Crystal, Method, E_bind(N2) [kJ/mol], E_bind(CO2) [kJ/mol], ρ [g/cc], Diameter of the largest free sphere (D_f) [Å]
Cu-[Ga]FER (0 Ge), r²SCAN-D4, 78.4, 47.1, 1.98, 3.9